First-principles data

Q: What does r2SCAN meta-GGA give for Ba(XeF2)5(AsF6)2 [Fmmm]?
A: The electron mass parallel to the c-axis is 1.4 mₑ, the b-axis electron effective mass is 1.4 mₑ and the effective mass of electrons along the crystallographic a axis is 3.0 mₑ.

Task: estimate the r2SCAN meta-GGA result for BaCe2CoN4 [Cmcm, no. 63].
Answer: electron mass parallel to the c-axis 6.1 mₑ, effective mass of electrons along the crystallographic a axis 18 mₑ and b-axis electron effective mass 18 mₑ